## monoclinic zirconia, C substituting for O, at the O site with 3 Zr neighbors (average distance 2.09 Å), spin moment 1 μB in the +3 charge state and 2 μB in the +2 charge state
r2SCAN + one-dimensional multiphonon theory with HSE06 coupling results
remark: it has rearranged away from the named sites; one charge is never the lowest (negative U); the spin is unsure; one vibration describes it poorly; from an extrapolated curve; other routes probably dominate; such values missed their lab check badly, and real capture can be far faster
electron-capture cross section of the +3 charge state at 300 K, direct multiphonon process: 3.8e-18 cm²

## F- and NH-bearing β-Si₃N₄(0001) (6.0 and 6.0 per nm² respectively), one impact of a neutral 50 eV Ar atom, polar angle 0°, aim 0.1 Å from highest Si, trajectory clearing F at 1.1 Å above the top by 0.93 Å and Si at 0.1 Å below the top by 0.10 Å, T_slab = 0 K, depth origin at the host's highest atom, positive downward
r2SCAN molecular dynamics results
remark: one trajectory, not a mean
ΔPE at 151 fs: 21.08 eV
ΔPE at 231.6 fs: 15.83 eV

## amorphous oxide with a metal composition of In:Ga:Zn = 2:1:2, Zn atom (bonded to 4 O at 1.90 to 2.02 Å), defect-free, melt-quenched sample 5
HSE06 on r2SCAN geometries results
remark: such values missed their lab check; a learned potential made the glass
⁶⁷Zn NMR quadrupolar coupling parameter C_Q: 16.5 MHz

## Pd(111) (clean surface), ordered monolayer of the carboxylic acid C7H6O2 (R-COOH → RCOO* + ½ H2, R = phenyl), 3.81 molecules per square nanometre, with 2 in the computational cell
rev-vdW-DF2 results
remark: not checked against measurements; r2SCAN+rVV10's magnetism here may be an artefact
monolayer formation energy per molecule from the uncoated substrate and the vapor (negative values favorable): -0.61 eV
ΔE_rxn per unit area (vs uncoated surface + gas, negative if exothermic): -2.3 eV/nm²
work function Φ of the uncoated substrate: 5.57 eV

## F2 adsorbed on a free monolayer of WS2, coverage 0.72 per nm², intact
ωB97M-V//r2SCAN+rVV10 results
remark: not checked against measurements; at best metastable, as a reacted form is lower in r2SCAN+rVV10
adsorption energy, defined as E(adsorbate/surface) − E(surface) − E(free adsorbate): -0.11 eV

## amorphous Ga-Zn-O with Ga:Zn = 5:1, O atom (bonded to 2 Ga and 1 Zn; 3.07 Å from the defect) at an O vacancy (charge 0; the missing O was bonded to 3 Ga; nearest metals Ga at 1.5 Å, Ga at 1.8 Å, Ga at 2.4 Å, Zn at 3.2 Å and Ga at 3.5 Å)
r²SCAN results
remark: not checked against measurements; a learned potential made the glass; with the core hole its sign may differ
initial-state O 1s core-level shift (CLS) from the mean O binding energy in the defect-free film: -0.24 eV
O 1s binding energy shift without final-state effects, relative to the same atom in the absence of the defect: -0.21 eV

## bare a-Al₂O₃, Cl atom (in BCl2; bonded to B, and to Al of the surface) of reacted BCl3 (split into BCl2 (on Al and O) and Cl (on Al)), adsorbed at an areal density of 0.90/nm²
HSE06 ΔSCF on r2SCAN+rVV10 geometries results
remark: not checked against measurements; one small patch, and a learned potential made the glass; other products may be lower
Cl 2p3/2 binding energy shift relative to Cl bonded to B in gas-phase BCl₃: -1.05 eV

## orthorhombic ZrSi₂ (zirconium disilicide) [Cmcm], V_Zr–F complex, F coordination: 1 Si, host Si off-site
PBEsol on rescaled r2SCAN geometries results
remark: not checked against measurements
binding energy of interstitial fluorine to the vacancy excluding ZPE (positive for attraction): 1.57 eV
trapping energy of interstitial fluorine at the vacancy (positive if trapping is favourable, including r2SCAN zero-point energy): 1.57 eV

## WO₃(C₂H₄NO₂)₂²⁻ (aq), octahedral, singlet, ligand bound by 2 amine N and 1 carboxyl O; ligand, in any protonation state: glycinate
B3LYP-D4/C-PCM with 12 explicit outer waters results
average W–O(carboxyl) bond length: 2.153 Å
mean W–N_amine distance: 2.343 Å
average tungsten–oxo bond length: 1.778 Å
number of hydrogen bonds accepted from the solute by outer-shell water molecules: 2
number of H-bonds accepted by the solute from the outer waters: 9

## O₂ on Ir(111) with 7.8 preadsorbed CO per nm², periodic surface cell of 1.03 square nanometres
rev-vdW-DF2 results
net charge of the adsorbed species by Bader analysis: -0.72 e
adsorption-induced work function change: 0.10 eV
top harmonic vibrational frequency of the adsorbed species: 701 cm^-1

## an O vacancy with added S near the interface of amorphous HfO2 on amorphous SiO2, 0.3 Å into the amorphous HfO2 from interface 1
r²SCAN results
remark: one site in one model; a lower structure may be missing; not checked against measurements
energy required to remove the S atom to a free atom, with the Fermi level at midgap of amorphous HfO₂: 4.73 eV

## wurtzite GaN [P63mc], B on Ga's site next to interstitial N, charge +2, Cs symmetry, local vibrational mode: the 8th highest of 11, mostly of atoms other than the defect's N and B, in a phonon gap
r²SCAN results
fraction of the mode's kinetic energy on an N atom 1.40 Å from the defect N (larger fraction of 2 such atoms): 0.34
E_kin(atom)/E_kin(mode) for N at 1.40 Å from the defect N (smaller ratio of 2 such atoms): 0.34
fractional contribution to the kinetic energy of the mode from one nitrogen atom located 1.46 Å from the defect boron: 0.08
proportion of the vibrational mode's kinetic energy localised on the nitrogen of the defect: 0.08

## wurtzite ZnO [P63mc], Ir on Zn's site, net spin 2 μB at charge +1 and 3 μB at charge 0
HSE06 + one-dimensional multiphonon theory results
remark: a lower electronic state was found; one vibration describes it poorly; from an extrapolated curve; other routes probably dominate; such values missed their lab check badly, and real capture can be far faster
direct multiphonon-emission cross section for valence-band hole capture at 300 K, q = 0: 3.2e-22 cm²
direct multiphonon-emission cross section for valence-band hole capture at 150 K, q = 0: 1.3e-22 cm²
direct multiphonon-emission cross section for valence-band hole capture at 450 K, q = 0: 9.9e-22 cm²
hole capture coefficient Cp at 300 K by direct multiphonon capture, initial charge state 0: 2.8e-15 cm³/s
thermal activation energy of σp near 300 K, hole capture by the defect in charge state 0: 0.06 eV

## HfZrO₄ (HZO) [Pc], S substituting for O, O site, 2 Hf + 1 Zr neighbours at a mean 2.11 Å, net moment 0 μB at charge +2 and 1 μB at charge +1, metastable form at charge +1
DD-r2SCAN results
remark: a lower electronic state was found; one charge is never the lowest (negative U); the carrier changes its orbital on the way; one vibration describes it poorly; the host also self-traps holes; such barriers missed their lab check, and real ones can be far lower
classical barrier to hole trapping by the defect in charge state +1, from configuration-coordinate curves: 0.00 eV
Marcus activation energy for hole capture by the defect in charge state +1: 0.00 eV

## amorphous In-Ga-Zn oxide (In:Ga:Zn = 2:3:1), O atom (neighbours Ga at 1.89 Å (which has 4 O), In at 2.08 Å (6 O), In at 2.12 Å (6 O); 3.74 Å from the defect) at interstitial H (charge -1; as H on metal; nearest metals Ga at 1.9 Å, Ga at 2.0 Å, In at 2.0 Å, Zn at 2.6 Å and In at 3.3 Å)
HSE06 on r2SCAN geometries results
remark: such values missed their lab check; a learned potential made the glass; usually not the lowest form at this charge
electric quadrupole coupling constant C_Q of the O-17 nucleus: 4.58 MHz
asymmetry parameter η of the electric field gradient tensor: 0.39

## Ge(111) with H termination away from the reaction site, reaction F* + H* → HF(g) (recombinative desorption) at two neighbouring top atoms (Ge-F and Ge-H), 1.25 nm² simulation cell
HSE06-D3(BJ)//r2SCAN+rVV10 results
remark: r2SCAN+rVV10 missed its lab check on barriers
ΔE‡: 1.96 eV
Eb,rev referenced to the adsorbed products: 0.40 eV
effective energy barrier including the desorption step (largest climb from any state to any later state): 1.96 eV